r2SCAN run on CuHg2InS4 (Pmn21, no. 31), Si(In) defect, 1-in-4 replacement finished: lattice constant a = 7.923 Å, b = 7.058 Å, unit-cell edge length c = 6.651 Å, mean dopant–neighbour distance over the 4 closest atoms = 2.170 Å, relative variation of the volume per atom = -1.202 %
r2SCAN run on AlB2-type ScB2, Ga(Sc) defect, doped with 25% gallium finished: lattice constant a = 3.094 Å, unit-cell edge length c = 3.559 Å, mean dopant–neighbour distance over the 12 closest atoms = 2.532 Å, relative variation of the volume per atom = -2.144 %
HSE06 run on LiMnO2 (Fddd), Mg substituting for Li, 1 in 8 finished: lattice constant a = 8.096 Å, b = 8.048 Å, unit-cell edge length c = 9.176 Å, mean dopant–neighbour distance over the 6 closest atoms = 2.090 Å, relative variation of the volume per atom = 1.500 %
r2SCAN run on PtS (P42/m, no. 84), W(Pt) defect (site 3 of 3), 1-in-16 replacement finished: lattice constant a = 6.450 Å, unit-cell edge length c = 6.681 Å, mean dopant–neighbour distance over the 4 closest atoms = 2.448 Å, relative variation of the volume per atom = 0.987 %
r2SCAN run on stannite Cu2ZnSiTe4, Ta(Cu) defect, 1-in-10 replacement finished: lattice constant a = 6.014 Å, unit-cell edge length c = 12.02 Å, mean dopant–neighbour distance over the 4 closest atoms = 2.663 Å, relative variation of the volume per atom = 2.295 %
PBEsol run on CuZnOS (P3m1, no. 156) finished: lattice constant a = 3.317 Å, unit-cell edge length c = 5.943 Å, theoretical density = 5.189 g/cm3, avg. NN distance rNN = 2.034 Å, smallest interatomic separation = 1.977 Å
r2SCAN run on Pt9CuSn2 (P4/mmm, no. 123) finished: lattice constant a = 3.976 Å, unit-cell edge length c = 11.90 Å
r2SCAN run on Mg2CdHgSe4 (I-42m, no. 121), Au(Hg) defect, 1-in-4 replacement finished: lattice constant a = 6.021 Å, unit-cell edge length c = 12.12 Å, mean dopant–neighbour distance over the 4 closest atoms = 2.605 Å, relative variation of the volume per atom = -0.775 %
r2SCAN+rVV10 run on CoPt3Se8 (R-3m), Pd substituting for Pt, 16.7% Pd finished: lattice constant a = 7.300 Å, unit-cell edge length c = 16.57 Å, mean dopant–neighbour distance over the 6 closest atoms = 2.505 Å, relative variation of the volume per atom = -0.184 %
r2SCAN run on SrPd2InSi (P4/nmm, no. 129) finished: lattice constant a = 4.395 Å, unit-cell edge length c = 10.68 Å, theoretical density = 7.137 g/cm3, avg. NN distance rNN = 2.681 Å, smallest interatomic separation = 2.404 Å
r2SCAN run on GaB4P5 (Imm2, no. 44) finished: lattice constant a = 3.315 Å, b = 16.74 Å, unit-cell edge length c = 4.736 Å
r2SCAN run on YSc2Al (P4/mmm, no. 123), La(Y) defect, 1-in-8 replacement finished: lattice constant a = 4.559 Å, unit-cell edge length c = 4.572 Å, mean dopant–neighbour distance over the 12 closest atoms = 3.240 Å, relative variation of the volume per atom = 0.710 %